Computed values

formula	system	method	remark	nuclear quadrupole coupling constant C_Q of ¹⁷O [MHz]
InGaZnO4 quenched into the amorphous state at 270 K ps⁻¹	O atom (bonded to 3 In and 1 Ga; 3.64 Å from the defect) at an O vacancy (charge +2; the missing O was bonded to 1 In, 1 Ga and 1 Zn; nearest metals Zn at 2.1 Å, In at 2.5 Å, Ga at 3.0 Å, Ga at 3.1 Å and Ga at 3.5 Å)	LAK on r2SCAN geometries	such values missed their lab check; a learned potential made the glass	2.67